Computed values

1. tetragonal lithium zinc thiophosphate (No. 82): r2SCAN static dielectric constant 7
2. VMoO5 (P4/n): PBEsol+U static dielectric constant 8
3. monoclinic Ba₂Ag₂SeS₂ (No. 12): r2SCAN and r2SCAN+rVV10 static dielectric constant 12
4. Ruddlesden-Popper Rb₃Cd₂Cl₇: r2SCAN and r2SCAN+rVV10 static dielectric constant 9
5. monoclinic SrBi₂O₄ (No. 12): r2SCAN and r2SCAN+rVV10 static dielectric constant 15
6. rhombohedral ZnIrF₆ (No. 148): r2SCAN and HSE06 static dielectric constant 6
7. monoclinic Li₂SO₄·H₂O (No. 4): r2SCAN static dielectric constant 5 [measured: static permittivity = 6.5 (298 K, component eps33)]
8. Sc(NH3)Cl3 (P-1): r2SCAN and r2SCAN+rVV10 static dielectric constant 6